Computed values

compound  symmetry  functional  result
Ca1 Na1 O6 Ta2  Cmmm  r2SCAN+rVV10  density 7.21 g/cm³; energy above competing phases 35 meV/atom; cohesive energy 6.77 eV/atom; states at Fermi level 0.18 per eV per atom
orthorhombic magnesium tin nitride  -  r2SCAN+rVV10  density 5.14 g/cm³; energy above competing phases -141 meV/atom; cohesive energy 4.28 eV/atom